First-principles data

We ran harmonic transition-state theory on RPBE//rev-vdW-DF2 on the reaction Mo(cyclo[CCHCHCHCHCH])* → Mo* + cyclo[CCHCHCHCHCH]* on Mo(111) (remark: no saddle was found on the path) and found that its log10(k1/s⁻¹), forward step, T = 200 °C is 1.6, its log10(k1/s⁻¹), forward step, T = 300 °C is 3.9, its log10(k1/s⁻¹), forward step, T = 400 °C is 5.5 and its log10(k_rev/s⁻¹) at 300 °C, per site at unit coverages is 9.7.